Ag2 Al4 Co1 Ta1 (P4/mmm, #123) by DFT (LDA) → E_form -0.14 eV atom⁻¹
Cl1 H3 Pb2 (P-3m1, #164) by PET-OMat-S (machine-learned potential) → E_form 0.00 eV atom⁻¹
Cu1 Ni5 Zn2 (I4/mmm, #139) by r2SCAN+rVV10 (remark: doubtful: it includes the strain energy of another functional's geometry) → E_form -0.09 eV atom⁻¹
Cu1 In1 Ni2 (P4/mmm, #123) by DFT (r2SCAN) → E_form -0.06 eV atom⁻¹
Ba3NbFe2S9 (P-3m1) by PET-OMat-S (machine-learned potential) → E_form -1.06 eV atom⁻¹
Ga1 La1 Zn1 (P63/mmc, #194) by PET-OMat-S (machine-learned potential) → E_form -0.54 eV atom⁻¹
Bi1 Ca2 I1 (P4/mmm, #123) by DFT (LDA) (remark: doubtful: it includes the strain energy of another functional's geometry) → E_form -1.31 eV atom⁻¹
Al1 Cu1 Ga1 Li1 Se4 (Aem2, #39) by PET-OMAD-S (machine-learned potential) → E_form -0.73 eV atom⁻¹
Nb3 Pd4 Si4 (Immm, #71) by DFT (r2SCAN) → E_form -0.58 eV atom⁻¹
Mn1 Pt1 S3 Se1 (Cm, #8) by DFT (LDA) (remark: doubtful: it includes the strain energy of another functional's geometry) → E_form -0.54 eV atom⁻¹
C1 V3 (Pmmn, #59) by optB88-vdW (remark: doubtful: it includes the strain energy of another functional's geometry) → E_form -0.34 eV atom⁻¹
HfZrTi2As2 (Cmmm) by DFT (r2SCAN) → E_form -1.06 eV atom⁻¹
Al2 Au3 Ga1 Ti3 Zn3 (P-1, #2), P-1 chemical order, 44% hetero-pairs by hybrid DFT (HSE06) (remark: doubtful: it includes the strain energy of another functional's geometry) → E_form -0.37 eV atom⁻¹
Au1 Bi1 Sr1 (P4/nmm, #129) by hybrid DFT (HSE06) (remark: doubtful: it includes the strain energy of another functional's geometry) → E_form -0.69 eV atom⁻¹
Ga1 Nb1 O6 Pb2 (Fm-3m, #225) by RPA@r2SCAN → E_form -2.04 eV atom⁻¹
I6 In2 Rb1 Y1 (R3, #146) by LAK (remark: doubtful: it includes the strain energy of another functional's geometry) → E_form -1.40 eV atom⁻¹
Cd1 Hg2 Se5 Zn2 (R3m, #160) by SevenNet-l3i5 (machine-learned potential) → E_form -0.47 eV atom⁻¹
Ga1 Ni1 Pd6 (P4/mmm, #123) by DFT (r2SCAN) → E_form -0.20 eV atom⁻¹
Pd2CuPb (Pmmn) by DFT (r2SCAN) → E_form -0.17 eV atom⁻¹
Cu2 Ge3 Sn1 Sr2 (Amm2, #38) by optB88-vdW → E_form -0.40 eV atom⁻¹
Ir1 Mg3 O6 (R-3, #148) by DFT (r2SCAN) → E_form -2.04 eV atom⁻¹
Ba1 N1 O2 Ta1 (P4/mmm, #123) by DFT-PBEsol → E_form -2.46 eV atom⁻¹
At2 Zn1 (I-42d, #122) by optB86b-vdW (remark: doubtful: it includes the strain energy of another functional's geometry) → E_form -0.56 eV atom⁻¹
Mn2Ir4InAl (P4/mmm) by rVV10 → E_form -0.28 eV atom⁻¹